At the r2SCAN level, CsInO2 (P63/mmc) shows a heat of formation of -1.64 eV/atom.

At the DD-RSH-CAM with spin-orbit coupling level, strontium hydride (Fm-3m) shows a calculated E_gap of 3.01 eV.

According to r2SCAN, GeSi3O8 (C2) (remark: without LO-TO splitting) has a top zone-centre optical mode of 1182 cm-1.

At the r2SCAN level, Dy3Rh2PdBi3 (P-62m) shows a heat of formation of -0.83 eV/atom.

According to r2SCAN, ZrGa (I41/amd) has a net magnetization of 0.00 μB/atom.

According to r2SCAN, Sr2PbWO6 (P21/c) has an electron band mass of 0.60 m_e.

According to LDA, Cs3AlCl6 (Fm-3m) has a 1/α at 30.4 nm (TDDFT) of 180.8 nm, a 1/α at 58.4 nm (TDDFT) of 12.4 nm, a reflectivity at 30.4 nm (TDDFT) of 0.32 %, a reflectivity at 58.4 nm (TDDFT) of 6.9 % and an absorption length ratio L_abs(30.4 nm)/L_abs(58.4 nm) of 14.5.

According to phonons alone in r2SCAN, at 300 K, IrCuBe2 (P4/mmm) has an electron λ_mfp (300 K, r2SCAN) of 18.3 nm.

At the HSE06+D3 level, Ca3AsBr3 (Pm-3m) shows a heat of formation of -2.00 eV/atom.

At the r2SCAN level, Li2CuAs (P63/mmc) shows a net magnetization of 0.00 μB/atom.

According to r2SCAN, Mg2AlB6 (P6/mmm) has a heat of formation of -0.18 eV/atom.

At the PBEsol level, HfTiRu2 (Fm-3m) shows an electron-phonon resistivity at 300 K of 8.5 micro-ohm cm.